First-principles data

LAK on r2SCAN geometries run on a-GaZnO (Ga:Zn = 2:1), Zn atom (bonded to 4 O; 2.39 Å from the defect) at an O vacancy holding one H (charge -1; as H on metal; the missing O was bonded to 2 Ga and 2 Zn; nearest metals Ga at 1.6 Å, Ga at 2.1 Å, Zn at 2.4 Å, Zn at 3.3 Å and Zn at 3.4 Å) (remark: such values missed their lab check; a learned potential made the glass; metals trap two of the electrons; includes a lasting rearrangement of the glass) finished: nuclear quadrupole coupling constant C_Q of ⁶⁷Zn = -23.5 MHz
RPBE//rev-vdW-DF2 run on ScCl3 on Al/Sc-terminated Al3Sc(111) in the presence of preadsorbed CH3 (8.6 × 10¹⁴ cm⁻²), in-plane cell area 1.16 nm² (remark: the same calculation in rev-vdW-DF2 missed its lab check on clean surfaces; the layer rearranges into a higher form than its reference, and a lower one may exist; it binds differently on the clean surface) finished: coverage-induced change in adsorption energy from the clean surface (positive if weaker) = 0.99 eV
harmonic transition-state theory on RPBE//rev-vdW-DF2 run on reaction Pt(MeCp)(CH3)3* + O* → Pt(MeCp)(CH2)(CH3)2* + OH* on Pt(111) (remark: an adsorbate's ring lies on the surface, and has nearly left its metal) finished: lg(k_rev/s⁻¹) at 300 °C, site-normalised, unit coverages = 0.4
transition-state theory on HSE06-D3(BJ)//r2SCAN+rVV10 run on Cl-terminated Si(111) (one Cl per surface Si atom), etch step (*Si)3SiCl + H2O(g) → (*Si)2SiCl(OH) + *SiH (H2O breaking the Si-Si back bond), simulation cell of 1.15 nm² (remark: r2SCAN+rVV10 missed its lab check on barriers) finished: log₁₀[r(1 Torr, 25 °C)/s⁻¹] for reaction from the gas phase (r per free site) = -34.8, log₁₀[r(1 Torr, 250 °C)/s⁻¹] for reaction from the gas phase (r per free site) = -18.9, log₁₀[r(1 Torr, 600 °C)/s⁻¹] for reaction from the gas phase (r per free site) = -10.3, decadic logarithm of the barrier-crossing rate constant in s⁻¹ from the adsorbed state at 25 °C = -28.4
DFT-r2SCAN run on an O vacancy near the interface of amorphous SiO2 on β-Ga2O3(010), 0.4 Å into the amorphous SiO2 from interface 1, at a site bonded to 2 Ga + 1 Si (remark: one site in one model; not converged with the cell's size; the same calculation in HSE06 missed its lab check) finished: ε(+2/0) above the β-Ga2O3 valence band maximum = 2.17 eV
DD-PBE0 on HSE06 geometries run on ferroelectric orthorhombic hafnia, F_O–Va_O pair, charge 0, spin 1/2, on the O site with 3 Hf at a mean 2.10 Å and the O site with 4 Hf at a mean 2.18 Å, about C1 symmetry, nucleus: Hf with 5 O at 2.05 to 2.33 Å and 1 F at 2.33 Å, with the most spin (remark: hardly checked against measurements for such a metal; the electron may be partly the host's own; the orbital term is left out, and may be large; the isotropic part lacks core polarization) finished: isotropic hyperfine coupling constant of ¹⁷⁷Hf = -6.54 MHz, ¹⁷⁷Hf anisotropic hyperfine parameter b (A∥ = a + 2b) = -4.84 MHz
DFT (LDA) run on Mg,Nb-codoped polar orthorhombic ZrO2 (Pca2₁) with 6.25% Mg and 12.5% Nb on the cation sites, stress-free, one Zr26Nb4Mg2O64 SQS, homogeneous ferroelectric reversal, oxygen shifting across the cation planes via the Pbcm phase (remark: the same calculation in r2SCAN+rVV10 missed its lab check; real films switch at far lower fields) finished: ideal coercive field from the steepest point of the switching energy profile, forward = 14.1 MV/cm, intrinsic coercive field from the maximum slope of the switching path, backward = 15.2 MV/cm
harmonic transition-state theory on RPBE//rev-vdW-DF2 run on reaction NH3* + I* → NH2* + HI* on Al-terminated NiAl(100) (remark: no saddle, and the path may rise further) finished: log10(kf/s⁻¹) at 200 °C, per site at unit coverages = -5.9, log10(kf/s⁻¹) at 300 °C, per site at unit coverages = -2.4, log10(kf/s⁻¹) at 400 °C, per site at unit coverages = 0.0, lg(k_rev/s⁻¹) at 300 °C, site-normalised, unit coverages = 8.6
DFT-PBEsol run on hydroxylated α-Al2O3(0001) slab bearing 15.3 bridging OH per square nanometer of surface, band of the O-H stretch of OH bonded to two Al (the higher in wavenumber of 2 such; 3 modes per cell) at the reacting site before the step Ru(dmbd)(CO)3 → Ru(dmbd)(CO)2* + CO (dmbd = 2,3-dimethylbutadiene), in-plane cell area of 1.4 nm² (remark: such values missed their lab check in r2SCAN+rVV10) finished: intensity-weighted mean harmonic frequency = 3757 1/cm
LAK on r2SCAN geometries run on amorphous In-Ga-Zn oxide (In:Ga:Zn = 2:3:1), In atom (with a share of the trapped electrons; neighbours O at 2.12, 2.23, 2.36 and 2.37 Å; nearest metal Zn at 2.66 Å; 3.88 Å from the defect) at an O vacancy with one H 6.0 Å away (charge -1; as H on metal; the missing O was bonded to 1 In and 2 Ga; the metals nearest to the vacant site are In at 2.0 Å, Zn at 2.3 Å, Ga at 2.5 Å, Ga at 3.0 Å and In at 3.1 Å) (remark: such values missed their lab check, which had only other elements; a learned potential made the glass; it may ionize in a larger cell; metals trap two of the electrons, and in HSE06 such forms are almost never as stable as charge +1) finished: nuclear quadrupole interaction constant C_Q(¹¹⁵In) = -238 MHz, quadrupolar asymmetry parameter ηQ = 0.61
DFT-HSE06 run on cubic CeO2, lead replacing cerium (remark: spin-orbit coupling matters here, and is left out; r2SCAN misplaces the host's 4f levels; the host's gap may be too narrow) finished: ε(+2/+3) − Ev = 0.78 eV, Ec − ε(+2/+3) = 2.84 eV, ε(0/+2) − Ev = 1.39 eV, Ec − ε(0/+2) = 2.24 eV, ε(-2/0) − Ev = 2.09 eV, Ec − ε(-2/0) = 1.53 eV
HSE06 on r2SCAN+rVV10 geometries run on Be-doped wurtzite ZnO with Be on 25% of cation sites, (0001) thin film, in-plane biaxial strain -1%, one Zn36Be12O48 quasirandom supercell, homogeneous ferroelectric switching along the path through the planar h-BN-like configuration finished: theoretical electronic band gap (at the transition state) = 3.4 eV